Computed values

Formula & Space group & Method & Remark & Formation energy [eV/atom] \\
\hline
HfCdO$_3$ & No. 155 & MACE-MPA-0 (machine-learned potential) & - & -2.65 \\
TaNbP2 & Imm2 & AM05 & doubtful: it includes the strain energy of another functional's geometry & -1.07 \\
Al$_5$GaAsP$_5$ & No. 25 & LDA & - & -0.57 \\
Cd$_2$BaP$_2$ & No. 164 & PBE+D4 & doubtful: it includes the strain energy of another functional's geometry & -0.61 \\